Computed values

r2SCAN run on non-crystalline Ga2O3, O atom (bonded to 3 Ga at 1.90 to 1.93 Å) (the higher in coupling of 2 such), defect-free, quenched sample 2 (remark: such values missed their lab check; a learned potential made the glass) finished: quadrupole coupling C_Q of ¹⁷O = 6.45 MHz, field-gradient asymmetry η = 0.39
DD-r2SCAN run on indium gallium zinc oxide (InGaZnO4) (P2/m), Hg-on-Ga substitution, with its cations ordered, in its lowest form at each charge (remark: the supercell may bias an open shell's anisotropy; not checked against measurements) finished: slope of the formation energy with tensile biaxial strain in the (001) plane (charge 0) = -148 meV/%, slope of the formation energy with tensile strain under uniaxial stress along [100] (charge 0) = -36 meV/%
r2SCAN ΔSCF on r2SCAN+rVV10 geometries run on Ge(100)-p(2×2) (clean, buckled dimers), surface Ge atom (bonded to 3 Ge, and to Si of the adsorbate; 0.5 Å below the adsorbate-free surface's top heavy atom) beside reacted SiH2I2 (split into H2ISi (on Ge) and I (on Ge)), coverage 0.78 per nm² (remark: its lab check passed, but had no case like this; a 3p hole stands in for the 3d one; other products may be lower) finished: core-level Ge 3d5/2 binding energy (from the vacuum level of the adsorbate-free surface, calibrated to one measured line) = 33.99 eV, core-level Ge 3d5/2 binding-energy shift (relative to the substrate's own line) = 0.19 eV, initial-state part of the Ge 3d5/2 shift (relative to the substrate's own line) = 0.11 eV, final-state (screening) part of the Ge 3d5/2 shift (relative to the substrate's own line) = 0.08 eV
PBEsol run on hydroxylated α-Al2O3(0001) surface with 15.3 bridging OH groups per nm², band of the Mo-O stretch of O bonded to Al and Mo (one mode per cell) at the reacting site before the step O-MoF5* + H2O → O-MoF4(OH)* + HF (earlier: MoF6 binds at O-H and loses F as HF), 1.4 nm² cell (remark: such values missed their lab check in r2SCAN+rVV10) finished: harmonic wavenumber = 848 cm-1
RPBE//rev-vdW-DF2 run on reaction 13/6 NbSi2(s) + Nb(CH3O)5(g) → 5/2 SiO2(s) + 19/6 NbC(s) + 11/6 SiC(s) + 15/2 H2(g) (remark: this method missed its lab check, putting depositions too far uphill) finished: electronic reaction energy = -5.64 eV, reaction free energy with each gas at 1 bar (200 °C) = -9.95 eV, reaction free energy with each gas at 1 bar (300 °C) = -10.52 eV, reaction free energy with each gas at 1 bar (400 °C) = -11.10 eV
r2SCAN run on B at the coincidence-site interface formed by Ru(0001) and 3C-SiC(111) with Si termination, one solute atom per 0.76 nm², matched at 4:3 surface cells, rotated by 30°, SiC strained by 1.4% and 1.4% (remark: not checked against measurements; an idealized interface, with no sites tried inside the SiC; a lower, rearranged form isn't counted) finished: free-surface segregation energy from an interstitial site in bulk Ru (negative if bound) (solute on the Ru fracture surface) = -1.18 eV
r2SCAN+rVV10 run on Ru on Se's site in free-standing monolayer 2H-WSe2 (remark: such values missed their lab check) finished: transition level above valence band (+1/0) = 0.13 eV, transition level below conduction band (+1/0) = 1.58 eV, transition level relative to the vacuum level (+1/0) = -5.22 eV, transition level above valence band (0/-1) = 1.54 eV, transition level below conduction band (0/-1) = 0.16 eV, transition level relative to the vacuum level (0/-1) = -3.80 eV
HSE06 ΔSCF on r2SCAN+rVV10 geometries run on bare Si(100), with buckled dimers (p(2×2)), Cl atom (bonded to Si of the surface; one of 2 alike) of reacted ZrCl4 (split into Cl2Zr (on Si) and 2 × Cl (on Si)), coverage 0.85 per nm² (remark: not checked against measurements; other products may be lower) finished: core-level Cl 2p3/2 binding-energy shift (relative to Cl bonded to Zr in gaseous ZrCl4) = -2.18 eV
PBE0-D3(BJ) on r2SCAN+rVV10 geometries run on glassy Hf2Si2O5N2, reaction Si-O + HF → Si-F + H-O of one molecule with one Si-O bond, at one 1.59 Å bond picked as typical, with the attacked Si bonded to 2 O and 2 N, and the leaving O to 1 Si and 1 Hf at an angle of 171° to the bond (remark: barely checked against measurements; a learned potential made the glass; other bonds change too; probably about 0.2 eV too low, to judge by coupled cluster on molecules; the search is unsure in glasses with a metal; the attacked bond doesn't fully break) finished: transition-state energy (relative to the free gas and the empty glass) = 0.65 eV
r2SCAN+rVV10 run on antipolar orthorhombic (Pbca) ZrO2 with Ge on 6.25% of the cation sites, clamped to the polar phase's (001) plane at -3% biaxial strain, in its own lowest orientation, one quasi-random Zr30Ge2O64 cell finished: mean Bader charge of Ge = 2.50 e, mean Bader charge of Zr = 2.69 e, mean Bader charge of O = -1.34 e
PBE0-D3(BJ)/SMD//B3LYP-D4 with 12 explicit outer waters run on aqueous equilibrium [Sr(H2O)9]²⁺ + C2H4O7P2⁴⁻ ⇌ [Sr(C2H4O7P2)(H2O)5]²⁻ + 4 H2O, ligand, in any protonation state: 1-hydroxyethane-1,1-diphosphonate (remark: the same calculation in ωB97M-V/SMD missed its lab check; the method's mean absolute error on like measurements is 2.2 log units) finished: log10 of the binding constant at 25 °C = 12.5
HSE06 on r2SCAN geometries run on amorphous In-Ga-Zn oxide (In:Ga:Zn = 4:2:3), In atom (with a share of the trapped electrons; neighbours O at 2.13, 2.13, 2.22 and 2.31 Å; nearest metal Ga at 2.57 Å; 3.84 Å from the defect) at interstitial H (charge -1; as a hydroxyl; nearest metals Zn at 2.4 Å, Zn at 2.6 Å, Ga at 2.7 Å, In at 2.8 Å and In at 2.8 Å) (remark: such values missed their lab check, which had only other elements; a learned potential made the glass; metals trap two of the electrons, and in HSE06 such forms are almost never as stable as charge +1) finished: quadrupole coupling C_Q of ¹¹⁵In = -414 MHz, field-gradient asymmetry η = 0.87
ωB97M(2)//PBE0-D3(BJ) run on gas-phase reaction Mo(OH)5 → Mo(OH)4 + OH (remark: not checked against measurements) finished: bond dissociation enthalpy at 298 K = 362.7 kJ/mol
scalar-relativistic ωB97M-V run on isolated neutral Sc–Tc atom pair, lowest electronic state found, head-on collision, by centre-of-mass energy (remark: not checked against measurements) finished: distance of closest approach (at 1000 eV) = 0.579 Å, distance of closest approach (at 3000 eV) = 0.3974 Å
r2SCAN run on substitutional P on the Sc site at the Σ5 (210)[001] symmetric tilt grain boundary in L1₂-ordered Al3Sc, one solute atom per 1.12 nm² (remark: not checked against measurements; a lower, rearranged form isn't counted) finished: Rice-Wang change in the work of separation per solute atom (negative if embrittling) (solute at its most stable site on either fracture surface) = -0.74 eV, change in the work of separation per area (solute at its most stable site on either fracture surface) = -0.11 J/m², free-surface segregation energy from a substitutional site in bulk Al3Sc (negative if bound) (solute at its most stable site on either fracture surface) = -2.20 eV
RPBE//rev-vdW-DF2 run on reaction CoH(PF3)4(g) + 1/2 Si2Cl6(g) + H2(g) → CoSi(s) + 4 PF3(g) + 3 HCl(g) (remark: this method missed its lab check, putting depositions too far uphill) finished: electronic reaction energy = 2.33 eV, reaction free energy with each gas at 1 bar (200 °C) = -1.29 eV, reaction free energy with each gas at 1 bar (300 °C) = -1.99 eV, reaction free energy with each gas at 1 bar (400 °C) = -2.67 eV